Computed values

added Ag atom in a-Ni55W45, relaxed from the largest voids, mean over sites by RPBE on r2SCAN geometries (remark: the same calculation in r2SCAN missed its lab check; a learned potential made the glass; other atoms move most in some hops; single hops understate the barrier to diffusion) → minimum migration energy for one hop 1.62 eV
added In atom in a-Ti47N33O20, relaxed from the largest voids, mean over sites by RPBE on r2SCAN geometries (remark: the same calculation in r2SCAN missed its lab check; a learned potential made the glass; the glass settled further at some sites; a lower path may be missing; single hops understate the barrier to diffusion) → minimum migration energy for one hop 1.51 eV, solution energy at the saddle point of the lowest-barrier hop, relative to bulk In 3.39 eV
added Bi atom in a-Ta50N32O18, relaxed from the largest voids, mean over sites by PBEsol on r2SCAN geometries (remark: the same calculation in r2SCAN missed its lab check; a learned potential made the glass; single hops understate the barrier to diffusion) → minimum migration energy for one hop 2.28 eV, solution energy at the saddle point of the lowest-barrier hop, relative to bulk Bi 3.90 eV
added La atom in a-W4N, relaxed from the largest voids, mean over sites by RPBE on r2SCAN geometries (remark: the same calculation in r2SCAN missed its lab check; a learned potential made the glass; other atoms move most in some hops; single hops understate the barrier to diffusion) → minimum migration energy for one hop 2.74 eV, solution energy at the saddle point of the lowest-barrier hop, relative to bulk La 5.36 eV
added Au atom in a-Hf41Si11N48, relaxed from the largest voids, mean over sites by PBEsol on r2SCAN geometries (remark: the same calculation in r2SCAN missed its lab check; a learned potential made the glass; single hops understate the barrier to diffusion) → minimum migration energy for one hop 1.36 eV, solution energy at the saddle point of the lowest-barrier hop, relative to bulk Au 1.28 eV
an extra Ga atom in amorphous MoN, relaxed from the largest voids, mean over sites by RPBE on r2SCAN geometries (remark: the same calculation in r2SCAN missed its lab check; a learned potential made the glass; single hops understate the barrier to diffusion) → minimum migration energy for one hop 1.63 eV, solution energy at the saddle point of the lowest-barrier hop, relative to bulk Ga 2.33 eV
an extra Ta atom in amorphous Ir45Ta55, relaxed from the largest voids, mean over sites by RPBE on r2SCAN geometries (remark: the same calculation in r2SCAN missed its lab check; a learned potential made the glass; other atoms move most in some hops; single hops understate the barrier to diffusion) → minimum migration energy for one hop 1.50 eV
an extra La atom in amorphous W64B20N16, relaxed from the largest voids, mean over sites by RPBE on r2SCAN geometries (remark: the same calculation in r2SCAN missed its lab check; a learned potential made the glass; some hops don't start from their lowest state; single hops understate the barrier to diffusion) → minimum migration energy for one hop 1.97 eV, solution energy at the saddle point of the lowest-barrier hop, relative to bulk La 3.17 eV
added K atom in a-WSi2, relaxed from the largest voids, mean over sites by r²SCAN (remark: this method missed its lab check; a learned potential made the glass; other atoms move most in some hops; some hops end in hardly any well; some hops don't start from their lowest state; single hops understate the barrier to diffusion) → minimum migration energy for one hop 1.02 eV, solution energy at the saddle point of the lowest-barrier hop, relative to bulk K 3.92 eV
added La atom in a-Cu50Zr50, relaxed from the largest voids, mean over sites by r²SCAN (remark: this method missed its lab check; a learned potential made the glass; single hops understate the barrier to diffusion) → minimum migration energy for one hop 1.43 eV
added Mg atom in a-Ru70Ta30, relaxed from the largest voids, mean over sites by r²SCAN (remark: this method missed its lab check; a learned potential made the glass; other atoms move most in some hops; some hops don't start from their lowest state; single hops understate the barrier to diffusion) → minimum migration energy for one hop 1.74 eV
added Ge atom in a-W50Si20N30, relaxed from the largest voids, mean over sites by RPBE on r2SCAN geometries (remark: the same calculation in r2SCAN missed its lab check; a learned potential made the glass; the glass settled further at some sites; some hops end in hardly any well; a lower path may be missing; other atoms move most in some hops; single hops understate the barrier to diffusion) → minimum migration energy for one hop 2.11 eV, solution energy at the saddle point of the lowest-barrier hop, relative to bulk Ge 2.68 eV
added Li atom in a-Ni50Zr50, relaxed from the largest voids, mean over sites by RPBE on r2SCAN geometries (remark: the same calculation in r2SCAN missed its lab check; a learned potential made the glass; some hops end in hardly any well; single hops understate the barrier to diffusion) → minimum migration energy for one hop 0.76 eV
an extra Ti atom in amorphous Ti38B25N37, relaxed from the largest voids, mean over sites by RPBE on r2SCAN geometries (remark: the same calculation in r2SCAN missed its lab check; a learned potential made the glass; other atoms move most in some hops; the glass settled further at some sites; single hops understate the barrier to diffusion) → minimum migration energy for one hop 2.10 eV, solution energy at the saddle point of the lowest-barrier hop, relative to bulk Ti 0.69 eV
added Zr atom in a-W36Si14N50, relaxed from the largest voids, mean over sites by RPBE on r2SCAN geometries (remark: the same calculation in r2SCAN missed its lab check; a learned potential made the glass; some hops don't start from their lowest state; other atoms move most in some hops; single hops understate the barrier to diffusion) → minimum migration energy for one hop 1.20 eV, solution energy at the saddle point of the lowest-barrier hop, relative to bulk Zr -0.67 eV
added Zr atom in a-Cu50Ta50, relaxed from the largest voids, mean over sites by RPBE on r2SCAN geometries (remark: the same calculation in r2SCAN missed its lab check; a learned potential made the glass; other atoms move most in some hops; single hops understate the barrier to diffusion) → minimum migration energy for one hop 1.28 eV
added Sn atom in a-MoN, relaxed from the largest voids, mean over sites by PBEsol on r2SCAN geometries (remark: the same calculation in r2SCAN missed its lab check; a learned potential made the glass; other atoms move most in some hops; some hops don't start from their lowest state; single hops understate the barrier to diffusion) → minimum migration energy for one hop 1.84 eV, solution energy at the saddle point of the lowest-barrier hop, relative to bulk Sn 2.92 eV
added Ga atom in a-Ta75Si25, relaxed from the largest voids, mean over sites by PBEsol on r2SCAN geometries (remark: the same calculation in r2SCAN missed its lab check; a learned potential made the glass; some hops don't start from their lowest state; some hops end in hardly any well; single hops understate the barrier to diffusion) → minimum migration energy for one hop 0.76 eV, solution energy at the saddle point of the lowest-barrier hop, relative to bulk Ga 1.56 eV
an extra Ag atom in amorphous Ni50Ta50, relaxed from the largest voids, mean over sites by r²SCAN (remark: this method missed its lab check; a learned potential made the glass; single hops understate the barrier to diffusion) → minimum migration energy for one hop 1.86 eV
an extra Y atom in amorphous W64B20N16, relaxed from the largest voids, mean over sites by PBEsol on r2SCAN geometries (remark: the same calculation in r2SCAN missed its lab check; a learned potential made the glass; other atoms move most in some hops; some hops end in hardly any well; single hops understate the barrier to diffusion) → minimum migration energy for one hop 3.75 eV, solution energy at the saddle point of the lowest-barrier hop, relative to bulk Y 3.17 eV
added In atom in a-Mo2C, relaxed from the largest voids, mean over sites by r²SCAN (remark: this method missed its lab check; a learned potential made the glass; single hops understate the barrier to diffusion) → minimum migration energy for one hop 2.28 eV, solution energy at the saddle point of the lowest-barrier hop, relative to bulk In 4.43 eV
added Pt atom in a-Ru50Ti50, relaxed from the largest voids, mean over sites by RPBE on r2SCAN geometries (remark: the same calculation in r2SCAN missed its lab check; a learned potential made the glass; single hops understate the barrier to diffusion) → minimum migration energy for one hop 1.03 eV
added Ga atom in a-W2C, relaxed from the largest voids, mean over sites by r²SCAN (remark: this method missed its lab check; a learned potential made the glass; other atoms move most in some hops; single hops understate the barrier to diffusion) → minimum migration energy for one hop 2.40 eV
added Y atom in a-Ru50Ti50, relaxed from the largest voids, mean over sites by r²SCAN (remark: this method missed its lab check; a learned potential made the glass; the glass settled further at some sites; single hops understate the barrier to diffusion) → minimum migration energy for one hop 1.66 eV
added Zn atom in a-Ni50Ta50, relaxed from the largest voids, mean over sites by RPBE on r2SCAN geometries (remark: the same calculation in r2SCAN missed its lab check; a learned potential made the glass; single hops understate the barrier to diffusion) → minimum migration energy for one hop 1.09 eV
an extra K atom in amorphous Ta50N32O18, relaxed from the largest voids, mean over sites by PBEsol on r2SCAN geometries (remark: the same calculation in r2SCAN missed its lab check; a learned potential made the glass; some hops end in hardly any well; the glass settled further at some sites; other atoms move most in some hops; single hops understate the barrier to diffusion) → minimum migration energy for one hop 2.06 eV, solution energy at the saddle point of the lowest-barrier hop, relative to bulk K 2.27 eV
an extra Be atom in amorphous MoN, relaxed from the largest voids, mean over sites by PBEsol on r2SCAN geometries (remark: the same calculation in r2SCAN missed its lab check; a learned potential made the glass; single hops understate the barrier to diffusion) → minimum migration energy for one hop 0.74 eV
an extra Zr atom in amorphous W2C, relaxed from the largest voids, mean over sites by r²SCAN (remark: this method missed its lab check; a learned potential made the glass; a lower path may be missing; other atoms move most in some hops; single hops understate the barrier to diffusion) → minimum migration energy for one hop 2.98 eV
added Re atom in a-Ru46W28N26, relaxed from the largest voids, mean over sites by RPBE on r2SCAN geometries (remark: the same calculation in r2SCAN missed its lab check; a learned potential made the glass; single hops understate the barrier to diffusion) → minimum migration energy for one hop 1.43 eV
added La atom in a-Zr41Si11N48, relaxed from the largest voids, mean over sites by r²SCAN (remark: this method missed its lab check; a learned potential made the glass; other atoms move most in some hops; single hops understate the barrier to diffusion) → minimum migration energy for one hop 2.24 eV
added Ta atom in a-Ni50Ta50, relaxed from the largest voids, mean over sites by r²SCAN (remark: this method missed its lab check; a learned potential made the glass; some hops don't start from their lowest state; single hops understate the barrier to diffusion) → minimum migration energy for one hop 1.19 eV
added Zn atom in a-Cu50Zr50, relaxed from the largest voids, mean over sites by r²SCAN (remark: this method missed its lab check; a learned potential made the glass; other atoms move most in some hops; single hops understate the barrier to diffusion) → minimum migration energy for one hop 0.73 eV